{"formula": "H-type La2Si2O7", "sg": "P-1", "xc": "r2SCAN", "La a-axis RMS displacement at 298 K [Å]": 0.076, "root mean square displacement (RMSD) of La along the crystallographic b axis at 298 K [Å]": 0.081, "rms displacement of La along c at 298 K [Å]": 0.073, "Si a-axis RMS displacement at 298 K [Å]": 0.069, "root mean square displacement (RMSD) of Si along the crystallographic b axis at 298 K [Å]": 0.070, "rms displacement of Si along c at 298 K [Å]": 0.067}